Computed values

Formula & Case & Functional & Remark & Passivation reaction energy (negative if exothermic) exchanging atoms with N2 molecules and Si (Fermi level at mid-gap of Si) [eV] \\
\hline
SiO2 on (110) silicon & Si dangling bond (backed by three Si, a centre of the Pb family) with N in place of the Si near the interface, 0.8 angstroms inside the silicon from interface 2 & HSE06 & one site in one model; not checked against measurements & -1.46 \\